First-principles data

## chromium at the (10-12)[1-210] symmetric tilt grain boundary in hcp ruthenium, substituting for Ru 2.9 Å from the boundary plane, one solute atom per 0.69 nm²
DFT-r2SCAN results
remark: this method missed its lab check
E_seg vs. substitutional solute in bulk Ru (E_seg < 0: segregation favored): -0.09 eV